Simulation summary

compound & space group & system & functional & remark & result \\
\hline
D03 Fe3Co(110) surface & - & - & RPBE & - & adsorption energy of COOH calculated with the RPBE functional -0.93 eV; adsorption energy of HCOO calculated with the RPBE functional -1.39 eV; ΔE_COOH* − ΔE_HCOO* calculated with RPBE 0.461 eV \\
NdFe4B4(110) surface & P42/n, tetragonal & - & RPBE & - & adsorption energy of COOH calculated with the RPBE functional -1.99 eV; adsorption energy of HCOO calculated with the RPBE functional -2.68 eV; ΔE_COOH* − ΔE_HCOO* calculated with RPBE 0.687 eV \\
Cu2Te3(001) surface & C2/m, monoclinic & - & RPBE & - & adsorption energy of COOH calculated with the RPBE functional 0.10 eV; adsorption energy of HCOO calculated with the RPBE functional 0.08 eV; ΔE_COOH* − ΔE_HCOO* calculated with RPBE 0.026 eV \\
SmCu6In6 & Immm, orthorhombic & - & RPBE & −1.16 eV on another face & adsorption energy of COOH calculated with the RPBE functional -0.29 eV \\
Fe2Co3Ge(10-14) surface & P-3m1, trigonal & - & RPBE & - & adsorption energy of COOH calculated with the RPBE functional -0.75 eV; adsorption energy of HCOO calculated with the RPBE functional -1.29 eV; ΔE_COOH* − ΔE_HCOO* calculated with RPBE 0.537 eV \\
C15 YFe2 & Fd-3m & (111) surface & RPBE & - & adsorption energy of COOH calculated with the RPBE functional -2.08 eV; adsorption energy of HCOO calculated with the RPBE functional -3.02 eV; ΔE_COOH* − ΔE_HCOO* calculated with RPBE 0.94 eV \\
Sr2Cu3Sn5(101) surface & Ibam, orthorhombic & - & RPBE & - & adsorption energy of COOH calculated with the RPBE functional -0.76 eV; adsorption energy of HCOO calculated with the RPBE functional -1.59 eV; ΔE_COOH* − ΔE_HCOO* calculated with RPBE 0.838 eV \\
Ni2SbTe2(0001) surface & P63/mmc, hexagonal & - & RPBE & - & adsorption energy of COOH calculated with the RPBE functional 0.86 eV; adsorption energy of HCOO calculated with the RPBE functional 0.66 eV; ΔE_COOH* − ΔE_HCOO* calculated with RPBE 0.201 eV \\
GdCd2Sn(001) surface & P4/mmm, tetragonal & - & RPBE & - & adsorption energy of COOH calculated with the RPBE functional -1.03 eV; adsorption energy of HCOO calculated with the RPBE functional -2.81 eV; ΔE_COOH* − ΔE_HCOO* calculated with RPBE 1.780 eV \\
CaCuIn2 & Cmcm & (130) surface, slab: large & RPBE & - & adsorption energy of COOH calculated with the RPBE functional -0.99 eV; adsorption energy of HCOO calculated with the RPBE functional -2.39 eV; ΔE_COOH* − ΔE_HCOO* calculated with RPBE 1.401 eV \\